DFT results

With DFT (LDA), we obtain for Si2CGe (P3m1) (+0.8% biaxial strain in the (0001) plane) an atomic volume of 14.8 Å³/atom. Calculations on RhTi₂ (I4/mmm, no. 139) (biaxially strained by +1% in the (100) plane) with DFT-HSE06 (remark: without LO-TO splitting) yield a highest phonon wavenumber at q = 0 (without LO–TO splitting) of 362 cm^-1. Calculations on ZrHfLa₂N₂O₄ (C2, no. 5) with DFT (LDA) (remark: doubtful: it includes the strain energy of another functional's geometry) yield a mixing enthalpy with respect to I212121 LaHfNO₂ and I212121 LaZrNO₂ of -0.037 meV/atom. Calculations on CoLuBN (P4/nmm, no. 129) (with the lattice vectors of YCoBN) with r2SCAN+rVV10 yield a calculated band gap Eg of 0.00 eV. Calculations on ScPtAs (F-43m) with DFT-PBEsol yield a bulk modulus B of 132 GPa. Calculations on Ga₇P₅Sb₂ (R3m, no. 160) with PET-OMat-S (machine-learned potential) (remark: without LO-TO splitting) yield a highest phonon wavenumber at q = 0 (without LO–TO splitting) of 353 cm^-1. Calculations on HfTaPt10 (C2/m) (-3% biaxial strain in the (001) plane) with DFT-r2SCAN yield a density of electronic states g(E) within roughly 0.4 eV on either side of the Fermi level of 0.677 states/eV per atom and a mean in-plane stress σ∥ (positive = tensile) of -10.31 GPa. Calculations on Cs2MgPbSe2S2 (C2) with DFT-HSE06 yield an atomic volume of 32.9 Å³/atom. Calculations on NbTaAg₆S₈ (P4̄m2, no. 115) with AM05 yield an atomic volume of 26.6 Å³/atom. With DFT-r2SCAN, we obtain for Ca3SiO5 (P-43m) a formation energy from the elements of -3.20 eV per atom. Measurements on Ca3SiO5 (phase not stated) find a formation enthalpy of -688.4 kcal/mol (298 K). With DFT-HSE06, we obtain for MgFe2O3 (C2/m) (at 1.5 GPa) (remark: not the ground state; doubtful) a highest phonon frequency at q = 0 for the cell used in the calculation of 620.7 cm^-1 and a maximum site-projected spin moment of 3.565 Bohr magnetons. Calculations on rhombohedral molybdenum disulfide (+1.2% [11̄00]/[0001] shear strain) with PET-OMat-S+D3(BJ) (machine-learned potential) yield a lowest optical phonon frequency at Γ (imaginary shown as negative) of 283.4 cm^-1. Calculations on TaAgCl₆ (R3̄, no. 148) (under 1.5 GPa pressure) with DFT-HSE06 yield a calculated band gap Eg of 3.18 eV. With PET-OMat-S+D3(BJ) (machine-learned potential), we obtain for AsTeBr (P6₃mc, no. 186) (remark: without LO-TO splitting) a highest phonon wavenumber at q = 0 (without LO–TO splitting) of 243 cm^-1. Calculations on Nb₂HfCN₂ (Immm, no. 71) with PET-OMat-S (machine-learned potential) yield a bulk modulus B of 264 GPa. Calculations on ZnNiY₂ (Fm3̄m, no. 225) with optB88-vdW yield an atomic volume of 20.3 Å³/atom. Calculations on pyrochlore Lu2V2O7 (Fd-3m) (+2.4% uniaxial strain along [110], other dimensions held) with MACE-MPA-0 (machine-learned potential) yield a total energy per atom referenced to zero strain of 5.911 meV/atom and a uniaxial stress (tension positive) of 6.820 GPa. With DFT-r2SCAN, we obtain for Fe₃VZr₂ (R3̄m, no. 166) (under 16 GPa pressure) (remark: doubtful) a calculated band gap Eg of 0.00 eV. With DFT-PBEsol, we obtain for Li₂KSb (R3m, no. 160) an arithmetic mean of the Voigt and Reuss shear moduli of 9.91 GPa, an E_VRH of 25.03 GPa, an elastic stiffness coefficient c11 of 56.60 GPa, an elastic stiffness coefficient c12 of 8.71 GPa and an elastic stiffness coefficient c13 of 0.80 GPa. Calculations on GaSc₆YN₈ (Cmmm, no. 65) with DFT-HSE06 yield a calculated min. direct gap of 1.278 eV. Calculations on Ni2Al (I4/mmm) (on the lattice of Pt2Al) with DFT-PBEsol yield a ρ(300 K) of 16.0 μΩ cm. With HSE06+D3(BJ), we obtain for TeSbBr (P3m1, no. 156) a calculated min. direct gap of 1.111 eV. Calculations on AlB2-type ZrB2 (P6/mmm) with DFT-r2SCAN (remark: without LO-TO splitting) yield a highest phonon wavenumber at q = 0 (without LO–TO splitting) of 774 cm^-1. Calculations on Zn₃Cd₃S₂Te₄ (Cm, no. 8) (biaxially strained by +1% in the (001) plane) with DFT-r2SCAN yield a total energy per atom referenced to zero strain of 1.628 meV/atom and a mean in-plane stress σ∥ (positive = tensile) of 0.899 GPa.